First-principles data

VTaO4 [Pnc2] was studied in DFT-r2SCAN (remark: doubtful: it includes the strain energy of another functional's geometry), where its energy of formation equals -2.9 eV per atom. titanium disulphide [P3̄m1] ((0001) plane strained biaxially by +2%) was studied in PBE+D3(BJ), where its strain normal to the (0001) plane equals -0.763 %. Within DFT-PBEsol, ZnBi2PbO6 [R3] is found to have a density of 9.285 g/cm³, a mean distance to the nearest neighbour of 2.136 Å, a lattice constant a of 5.804 Å, a lattice constant c of 14.46 Å and a mean distance from the Pb site to its 6 nearest neighbours of 2.202 Å. ordered In₀.₂₅Ga₀.₅Al₀.₂₅Sb [Pmm2] was studied in PET-OMat-S (machine-learned potential), where its shear modulus (Hill average) equals 24.07 GPa, its Young's modulus (Hill average) equals 60.55 GPa, its Poisson's ratio (Hill average) equals 0.258, its Vickers hardness (empirical estimate) equals 3.635 GPa, its longitudinal speed of sound in a polycrystal equals 3.824 km/s and its transverse speed of sound in a polycrystal equals 2.185 km/s. ilmenite-type manganese metastannate ((0001) plane strained biaxially by +3%) was studied in DFT-PBEsol, where its largest spin moment on one atom equals 4.334 μB. ordered Zr₀.₅Ti₀.₅NI [Pmm2] (uniaxial [100] strain of -2.4%) was studied in optB88-vdW, where its volume equals 23 Å³ per atom. Within DFT-PBEsol, In2Hf2O7 [C2/m] is found to have a mean electron mass of 0.46 electron masses. Within DFT-PBEsol, Rb2PdBr4 [P4/mmm] (remark: without LO-TO splitting) is found to have a top optical phonon of 255 cm⁻¹. CaMgBiF [P4/nmm] was studied in DFT-r2SCAN, where its hole mass (harmonic mean over directions) equals 0.384 m_e. Within PET-OMat-S+D3(BJ) (machine-learned potential), CaCdI₄ [P2/m] is found to have a volume of 37 Å³ per atom. Within optB88-vdW, BaMo₂As₂ [I4/mmm] (remark: doubtful: the cell is unstable against strain in DFT) is found to have an elastic constant C11 of 108.3 GPa, an elastic constant C12 of 120.7 GPa, an elastic constant C13 of 60.70 GPa, an elastic constant C33 of 125.2 GPa and an elastic constant C44 of 34.71 GPa. Al2TeSe [R3m] was studied in PBE+D4, where its lowest optical phonon at the zone centre (negative if imaginary) equals 54.60 cm⁻¹. Within DFT-r2SCAN, ZnSnGe₂O₇ [C2] is found to have a volume of 12 Å³ per atom. Within RPBE, wolfram is found to have an elastic constant C44 of 142.4 GPa, a Poisson's ratio (Hill average) of 0.288, a longitudinal speed of sound in a polycrystal of 5.114 km/s, a transverse speed of sound in a polycrystal of 2.793 km/s and an elastic Debye temperature of 365.6 K. As measured, it has a C44 of 151.4 GPa (bcc, single crystal, 298 K), a Poisson's ratio of 0.27 (polycrystal, 298 K, typical value, isotropic), a longitudinal speed of sound of 5.22 km/s (ultrasonic), a transverse speed of sound of 2887 m/s, or 2.887 km/s (293 K) and a Debye temperature of 315 K (bcc, calorimetric). ordered BaZr₀.₅Ti₀.₅O₃ [P4mm] was studied in SevenNet-0 (machine-learned potential), where its shear modulus (Hill average) equals 78.92 GPa, its Young's modulus (Hill average) equals 197.4 GPa, its elastic constant C11 equals 267.8 GPa, its elastic constant C12 equals 86.66 GPa, its elastic constant C13 equals 80.67 GPa and its elastic constant C33 equals 179.5 GPa. Within DFT-PBEsol, LiLaMo₂O₈ [I4̄] (under 4 GPa) is found to have a volume of 12 Å³ per atom. ordered RbTa₀.₅Nb₀.₅O₃ [P4/mmm] was studied in MACE-MPA-0 (machine-learned potential) (remark: without LO-TO splitting), where its top optical phonon equals 766 cm⁻¹. ordered GaP₀.₅As₀.₂₅Sb₀.₂₅ [R3m] was studied in MACE-MPA-0+D3(BJ) (machine-learned potential) (remark: without LO-TO splitting), where its top optical phonon equals 365 cm⁻¹. Within DFT (LDA), ordered Ge₀.₅Si₀.₅O₂ [C2] (38% unlike-species pairs, C2 ordering) (remark: doubtful: it includes the strain energy of another functional's geometry) is found to have an energy relative to the C2 order with 75% unlike pairs of -7.358 meV/atom. Within GW (G0W0 from PBE), BC₂P [P222₁] is found to have a calculated smallest direct gap of 1.545 eV. Within DFT-HSE06, zinc-blende copper monoiodide (initialized as B3 (zinc blende)) is found to have a calculated band gap of 2.7 eV. When it is measured, the band gap is 3.1 eV (zincblende). Within DFT-PBEsol, Li₂Sb₂O₃Te₃ [R3] (uniaxial [0001] strain of -2%) is found to have a lattice constant a of 5.649 Å, a lattice constant c of 22.12 Å, a density of 5.608 g/cm³, a mean distance to the nearest neighbour of 2.339 Å, a shortest distance from Te to its first shell of neighbours of 2.917 Å and a longest distance from Te to its first shell of neighbours of 3.328 Å. Within GFN1-xTB (tight binding), GaAl3P3As [R3m] (+3% uniaxial strain along [0001]) is found to have an energy relative to the unstrained cell of 6.868 meV/atom and a uniaxial stress, positive in tension of 3.352 GPa. Pb₃Se₂Te [P3̄m1] was studied in DFT-PBE, where its energy of formation equals -0.5 eV per atom.